Formula, Symmetry, System, Functional, Remark, Result
W replacing Hf near the interface of amorphous HfO2 on a single WSe2 layer, -, "layer: amorphous HfO2, distance from interface 1: 1.8 Å, bonded atoms: 5 O", HSE06+D3(BJ), one site in one model; one charge is only metastable; includes a wider rearrangement of the stack; not converged with the cell's size; this method missed its lab check, transition level above valence band of amorphous HfO2 (0/-2) 4.15 eV; transition level below conduction band of amorphous HfO2 (0/-2) 1.40 eV; transition level above valence band of monolayer WSe2 (-1/-2) 1.76 eV; transition level below conduction band of monolayer WSe2 (-1/-2) -0.01 eV; transition level above valence band of amorphous HfO2 (-1/-2) 4.11 eV; transition level below conduction band of amorphous HfO2 (-1/-2) 1.44 eV
clean (0001) surface of cobalt, -, "surface Co atom (bonded to 9 Co, and to I of the adsorbate; level with the adsorbate-free surface's top heavy atom; one of 7 alike) beside intact adsorbed HfI4, surface coverage 1.19 nm⁻²", r2SCAN+rVV10, -, shortest bond length Co-Co 2.40 Å; longest bond length Co-Co 2.49 Å; bond length Co-I (to the adsorbate) 2.86 Å
P replacing Si near the interface of Si4O5N2 on Si(001), -, "z = 1.6 Å into a-Si4O5N2 (z = 0 at interface 2), bonding neighbors: 1 N, 3 O", r2SCAN meta-GGA, one site in one model; includes a wider rearrangement of the stack; the same calculation in HSE06 missed its lab check, effective correlation energy U (charge 0) 0.01 eV
amorphous In-Zn oxide (In:Zn = 1:2), -, "O atom (bonded to 1 In and 3 Zn at 2.06 to 2.20 Å), defect-free, quenched sample 7", LAK on r2SCAN geometries, such values missed their lab check; a learned potential made the glass, quadrupole coupling C_Q of ¹⁷O 4.61 MHz
4H-SiC, P63mc, "Cd on Si's site, 4H polytype, charge +1, spin 3/2, on the hexagonal site of Si, about C3v symmetry", HSE06 hybrid DFT, -, net spin on all the C atoms 2.65 electrons; net spin on all the Cd atoms 0.23 electrons; net spin on all the Si atoms 0.13 electrons
CoCl2(10-14), -, "reaction Co* + 2 Cl* + N2H4(g) → Co vacancy + CoCl2(N2H4)(g) at a top Co atom (originally bonded to 5 Cl), 1.49 nm² cell", HSE06-D3(BJ)//r2SCAN+rVV10, not checked against measurements, overall reaction energy per atom removed 1.75 eV
TiCl* decomposition into Ti* and Cl* on the Al-terminated (110) surface of Al3Ti precovered with 10.7 C atoms per nm², -, lateral cell area: 1.4 nm², harmonic transition-state theory on optB88-vdW//rev-vdW-DF2, the same calculation in rev-vdW-DF2 missed its lab check on clean surfaces' barriers; the surface itself rearranges; an adsorbed state may be short-lived; the layer has a lower arrangement that the search missed; may include a further rebuilding of the surface, log10 of the forward rate constant in s⁻¹ (200 °C) 9.7; log10 of the forward rate constant in s⁻¹ (300 °C) 10.2; log10 of the forward rate constant in s⁻¹ (400 °C) 10.5
individual In atom on the (0001) surface of Zn, -, -, r2SCAN+rVV10, this method missed its lab check on barriers, hopping diffusion barrier in the easiest direction 0.013 eV